First-principles data

| compound | symmetry | functional | formation enthalpy [eV atom⁻¹] | experiment |
|---|---|---|---|---|
| rutile NiF2 | - | PBE | -1.71 | formation enthalpy -157.5 kcal/mol, or -2.277 eV/atom (298 K) |
| Sr2YNbO6 | P21/c | r2SCAN+D3 | -3.43 | - |
| cubic Sc2O3 | Ia-3 | optB86b-vdW | -3.77 | formation enthalpy -1870 kJ/mol |
| tetragonal HgF | I4/mmm | r2SCAN, corrected for spin-orbit coupling | -1.34 | formation enthalpy -246.2 kJ/mol (298 K) |
| hexagonal perovskite Ba5Nb4O15 | - | PBE0 | -3.05 | - |
| tetragonal Na3WO4Cl | P4/nmm | PBE+U | -2.20 | - |
| CsCl-type TmAu | Pm-3m | AM05 | -0.88 | - |
| HfPtSn | F-43m | rev-vdW-DF2 | -0.96 | - |
| monoclinic Bi3O4Cl | C2/c | RPBE | -1.12 | - |
| orthorhombic LiInS2 | Pna21 | SCAN | -1.13 | - |
| α-BiB3O6 | C2 | rVV10 | -2.26 | - |
| celestine (SrSO4) | Pnma | BEEF-vdW, with its ensemble's spread | -2.23 | formation enthalpy -1459 kJ/mol (celestine, 298 K) |